{"formula": "P2 S2 Sc2 Tl1 Zr1", "sg": "P6₃/mmc, hexagonal", "xc": "r²SCAN", "incompressibility [GPa]": 79}
{"formula": "Co20 Se42 Ta1", "sg": "P3̄, trigonal", "xc": "r2SCAN+rVV10", "incompressibility [GPa]": 69}
{"formula": "La1 Li1 Ni1", "sg": "Pnma, orthorhombic", "xc": "PBEsol", "incompressibility [GPa]": 47}
{"formula": "kyawthuite (BiSbO₄)", "xc": "r²SCAN", "incompressibility [GPa]": 99}